[RPBE//r²SCAN+rVV10] fluorinated bixbyite In2O3(111), with 3.4 F per nm², ligand transfer F* + HBr → Br* + HF, which hands Br to a top In atom (originally bonded to 3 O and 3 F), 1.78 nm² cell (remark: r2SCAN+rVV10 missed its lab check on barriers; a barrierless path may exist; a more strongly bound state lies off this path; the reagent may bind far more strongly at the surface's O): overall barrier including desorption (largest rise from any state to a later one) = 0.72 eV